First-principles data

BaLa2O2 (I4/mmm) / r2SCAN / volume 34.7 Å³ per atom
Cu$_{4}$Zn$_{2}$SiGeS$_{4}$Te$_{4}$ (Amm2) / r2SCAN / volume 22.3 Å³ per atom
CaZn$_{3}$In (Fmm2) / SevenNet-0 (machine-learned potential) / volume 21.2 Å³ per atom
AuAg$_{2}$InSn (Fmm2) / PBEsol / volume 20.2 Å³ per atom
CsRb$_{2}$LaF$_{6}$ (C2/m) / r2SCAN / volume 24.3 Å³ per atom
SnC$_{7}$ (P-43m) / r2SCAN-L / volume 8.2 Å³ per atom
Ca$_{4}$Bi$_{3}$SbO$_{14}$ (C2/m) / r2SCAN / volume 13.9 Å³ per atom
In$_{2}$Sb$_{3}$GaTe$_{9}$ (Cm) / rev-vdW-DF2 / volume 31.3 Å³ per atom